orthorhombic TaLaO₄, substitutional cerium impurity at the tantalum site, 1 in 4
functional: hybrid DFT (HSE06)
remark: doubtful: it includes the strain energy of another functional's geometry
substitution energy E_sub: 2.1 eV

ordered Ba₀.₅Sr₀.₂₅Ca₀.₂₅ in F-43m, no. 216, substitutional cadmium impurity at the calcium site, 1 in 8
functional: DFT (r2SCAN)
substitution energy E_sub: -0.1 eV

Ag6InAl in R-3, Pb substituting for In, 1 in 4
functional: r2SCAN+SOC
remark: doubtful: it includes the strain energy of another functional's geometry
substitution energy E_sub: 0.6 eV

ordered InSe₀.₅S₀.₅ in P6₃mc, no. 186, substitutional gallium impurity at the indium site (site 1 of 4), 1 in 24
functional: r2SCAN+D3(BJ)
substitution energy E_sub: 0.0 eV